First-principles data

perovskite potassium nickel trifluoride was studied in r2SCAN, where its volume equals 13 Å³ per atom. Within r2SCAN, tetragonal Ca4In2N in I41/amd, #141 is found to have a density of states within about 0.4 eV of the Fermi level of 0.272 states/eV per atom. A sheet of ReSTe in R3m (1 layer) was studied in LDA (VWN), where its density of states within about 0.2 eV of the Fermi level equals 0.738 states/eV per atom. Within PBEsol, a (11-20)-oriented surface of CuPt-ordered InGaAs2 in R3m, #160 (8.3 Å film) is found to have a surface energy of 0.6 J/m². Heusler TaRu2Al was studied in PBEsol, where its computed band gap equals 0.0 eV. orthorhombic CsRbO2 in Pmmn, #59 was studied in r2SCAN, where its formation energy equals -1.2 eV per atom. Within r2SCAN+D3(BJ), C_N in monoclinic Li4NH (lithium nitride hydride) in C2/c, #15 (1 in 4) (remark: doubtful: it includes the strain energy of another functional's geometry) is found to have a substitution energy of 4.0 eV. Within HSE06@PBE, a (100)-oriented slab of SiO2 (silicon dioxide) (about 10 Å thick) is found to have an electron affinity of 3.4 eV.